Calculations on the aqueous YF₂(H₂O)-OY(OH)₂(H₂O) + HF₂⁻ reaction (Y–O cleavage, Y₂O₃ cluster model) (3 additional explicit waters, etchant concentration 1 mol L⁻¹, via initial coordination of the entering ligand to the metal, not the lowest route located) with ωB97M-V/C-PCM//B3LYP-D4 (remark: this method missed its lab check; the metal has fewer neighbors than in many solids, so may react far more easily than its film; the metal may hold too few waters; ωB97M-V's barriers on metals are below measured ones; forms with a further bridge, which can be much lower, were left out) yield an effective activation Gibbs energy at 25 °C (maximum rise above the lowest preceding minimum, reactants included) of 66.6 kJ/mol.
Calculations on HF-mediated Ge–O bond scission in the GeO₂ model cluster Ge(OH)F₂-OGe(OH)₃ in water (3 additional explicit water molecules, 1 M etchant, associative pathway, not the lowest path found) with ωB97M-V/SMD//B3LYP-D4 (remark: this method missed its lab check) yield an effective activation Gibbs energy at 25 °C (maximum rise above the lowest preceding minimum, reactants included) of 46.6 kJ/mol.
With LC-ωPBE-D3(BJ)/SMD//B3LYP-D4, we obtain for the aqueous cleavage of the Si-N bond of Si(OH)3-NHSiH3 (a cluster model of silicon nitride) by HO2⁻ (keeping its O-O bond) (associative attack at 1 molar etchant, with 3 more water molecules included explicitly) (remark: this method missed its lab check; ωB97M-V's Si-N barriers are far below those from measured etch rates) an effective activation Gibbs energy at 25 °C (maximum rise above the lowest preceding minimum, reactants included) of 51.8 kJ/mol and a log10 of the pseudo-first-order Eyring rate constant per bond in s⁻¹ at 25 °C and 1 mol/L etchant of 3.7.
Calculations on the aqueous cleavage of the Hf-O bond of Hf(OH)3-OSi(OH)3 (a cluster model of a silicate of Hf) by H3PO4 (3 further explicit waters, etchant at 1 mol/L, a path on which the metal first binds the new group) with PBE0-D3(BJ)/SMD//B3LYP-D4 (remark: this method missed its lab check; the metal has fewer neighbors than in many solids, so may react far more easily than its film; the metal may hold too few waters; ωB97M-V's barriers on metals are below measured ones; forms with a further bridge, which can be much lower, were left out) yield a Δ‡G at 25 °C (greatest increase from the reactants or any preceding local minimum, counting those off the path) of 58.7 kJ/mol and a log10 of the pseudo-first-order Eyring rate constant per bond in s⁻¹ at 25 °C and 1 mol/L etchant of 2.5.